First-principles data

According to r2SCAN meta-GGA, Hf$_5$CuAs$_3$ (space group P6$_3$/mcm) has a compression modulus of 148 GPa.
At the r2SCAN meta-GGA level, Ba$_3$Sn$_3$N$_4$ (space group C2/m) shows a theoretical density of 5.74 g/cc, a ΔE vs. competing phases of 156 meV/atom, a cohesive energy (E$_{coh}$) of 3.97 eV per atom and a density of states at the Fermi level of 0.05 per eV per atom.
According to revTPSS, Y$_4$Rh$_7$Ge$_6$ (space group Im-3m) has a magnetization M of 0.00 Bohr magnetons per atom.
At the r2SCAN meta-GGA level, Mg$_6$CrO$_7$ (space group C2/m) shows a modulus of rigidity (G) of 118 GPa and an elastic modulus (E) of 286 GPa.